We ran r²SCAN on RaAg2SnS4 in P3121 and found that its formation energy is -0.9 eV per atom.
When ordered Mg₀.₇₅Zn₀.₂₅O in R3̄m, no. 166 is calculated with HSE06, the formation energy is -2.5 eV per atom.
We ran HSE06 on NiTi₇V₇O₂₄(PO₄) in P1, no. 1 and found that its formation energy is -2.8 eV per atom.
We ran r2SCAN+U on HfV₄O₆ in Pnma, no. 62 and found that its formation energy is -2.6 eV per atom.
We ran r²SCAN on PmTa₂₅C₂₆ in R3̄, no. 148 and found that its formation energy is -0.6 eV per atom.
When Ir₁₅In₃Sn₄B₈ in P6̄2m, no. 189 is calculated with r²SCAN, the formation energy is -0.3 eV per atom.
When SiTe in P63mc is calculated with optB86b-vdW, the formation energy is 0.0 eV per atom.
We ran r2SCAN+U+rVV10 on PdV₂O₆ in P1̄, no. 2 and found that its formation energy is -1.8 eV per atom.
We ran r2SCAN+D4 on (C₁₆H₁₇ONSe)(C₁₆H₁₇O₂N) in P1, no. 1 and found that its formation energy is -0.1 eV per atom.
We ran HSE06 on Li₂GaBS₄ in I4̄, no. 82 and found that its formation energy is -1.0 eV per atom.
When ZrNbFe3Rh in P-6m2 is calculated with r²SCAN, the formation energy is -0.2 eV per atom.
We ran r²SCAN on TiMnAl in P4₁22, no. 91 and found that its formation energy is -0.3 eV per atom.
We ran r2SCAN+rVV10 on SrSn2O3 in Pcca and found that its formation energy is -2.0 eV per atom.
We ran r²SCAN on Na₂Sn₂W₃O₁₂ in I2₁3, no. 199 and found that its formation energy is -2.1 eV per atom.
When Li₂Ga₂GeS₆ in Fdd2, no. 43 is calculated with HSE06, the formation energy is -0.9 eV per atom.
We ran r²SCAN on Ba₂LuBO₂N₂ in C2/m, no. 12 and found that its formation energy is -2.3 eV per atom.
We ran r²SCAN on BaLaMgAsO6 in P42/mmc and found that its formation energy is -2.8 eV per atom.
When KRu₁₁O₄₄(IO₃) in P1, no. 1 is calculated with optB86b-vdW, the formation energy is -0.8 eV per atom.
We ran r2SCAN+rVV10 on K2Hg in P63/mmc and found that its formation energy is -0.1 eV per atom.
We ran r²SCAN on lutetium oxysulfide (Lu₂O₂S) in P3̄m1, no. 164 and found that its formation energy is -3.4 eV per atom.
We ran r²SCAN on Y₂BiSb in P4/mmm, no. 123 and found that its formation energy is -1.3 eV per atom.
When BaCeGd₁₁Cu₃O₂₄ in P1, no. 1 is calculated with HSE06, the formation energy is -2.9 eV per atom.
When CeGe₇O₁₆ in P1, no. 1 is calculated with r²SCAN, the formation energy is -1.9 eV per atom.
We ran r²SCAN on Ca2HfZrO6 in R3 and found that its formation energy is -3.6 eV per atom.